Simulation summary

Within optB88-vdW, Nb3Pd2 (space group I4/mmm) is found to have a density of states within about 0.2 eV of the Fermi level of 0.784 states/eV per atom.
The (100) surface of Sr2TiO3F2 (space group P4/nmm) (9.4 Å film) was studied in HSE12s, where its electron affinity equals 1.9 eV.
Within PET-OMAD-S (machine-learned potential), a neutral V-on-Hf antisite (site 3 of 4) in VHf4TaC6 (space group P1) (36-atom cell, from the pure elements) is found to have a formation energy of 1.7 eV.
The (11-20) surface of Ni3C (space group P6322) (4.5 Å film) was studied in DFT-r2SCAN, where its density of states within about 0.2 eV of the Fermi level equals 0.765 states/eV per atom.